Calculated properties

We ran r2SCAN+rVV10 on a surface Hf atom (bonded to 3 O and 2 F, and to F of the adsorbate; 3.4 Å below the adsorbate-free surface's top heavy atom) beside reacted NF3 (split into NO (with O from the slab, with no bond to the surface) and 3 × F (on Hf)) on F/a-HfO2 at 6.7 F atoms nm⁻² (coverage 0.84 per nm²) (remark: one small patch, and a learned potential made the glass; the surface is metastable, as it has a lower form; other products may be lower) and found that its shortest bond length Hf-O is 1.97 Å, its longest bond length Hf-O is 2.02 Å, its shortest bond length Hf-F is 2.08 Å, its longest bond length Hf-F is 2.14 Å and its bond length Hf-F (to the adsorbate) is 2.16 Å.